Computed values

PBEsol run on HfSiZrTiO8 (Pmm2) (remark: doubtful: it includes the strain energy of another functional's geometry) finished: Hf2ZrTiO8–Si2ZrTiO8 mixing energy (Pmm2 endmembers as reference) = 47.55 meV/atom